Fr$_{2}$AsOF$_{5}$ (space group I4mm) (at 6 GPa) was studied in r²SCAN, where its calculated energy gap equals 3.89 eV.
IrRh$_{2}$Pt$_{12}$ (space group I4/m) (at 20 GPa) was studied in r²SCAN, where its lattice parameter a equals 6.080 angstrom, its lattice constant c equals 11.50 angstrom, its density equals 21.40 g/cm³, its average nearest-neighbor distance equals 2.705 angstrom, its minimum distance from Pt to its nearest neighbors equals 2.703 angstrom and its longest Pt–X distance (X = first-shell neighbor) equals 2.755 angstrom.